monoclinic Pt2Zr2Si3Ge (Pm, No. 6) by DFT (r2SCAN) (remark: doubtful: it includes the strain energy of another functional's geometry) => ΔE_f -0.7 eV atom⁻¹
half-Heusler CoZrSb by DFT-LDA => calculated bandgap 1.1 eV
(100) tetragonal Co2LaGe2 surface (I4/mmm, No. 139), thickness t = 8.0 Å by DFT (PBEsol) => γ_surf 1.5 J/m^2
wurtzite GaAs (P63mc), Al substituting for Ga, 1 in 24 by DFT (PBE) => unit-cell parameter a 4.063 angstrom, c 6.697 angstrom, average of the 4 shortest interatomic distances from the doping site 2.484 angstrom, atomic volume change ΔΩ/Ω_0 -0.072 %